DFT results

At the r2SCAN+rVV10 level, a surface Al atom (bonded to 6 Ni and 4 Al, and to O of the adsorbate; 0.1 Å above the adsorbate-free surface's top heavy atom) beside intact adsorbed phenol on bare NiAl(110) (coverage 1.08 per nm²) shows a shortest bond length Al-Ni of 2.48 Å, a longest bond length Al-Ni of 2.64 Å, a shortest bond length Al-Al of 2.85 Å, a longest bond length Al-Al of 3.01 Å and a bond length Al-O (to the adsorbate) of 2.19 Å.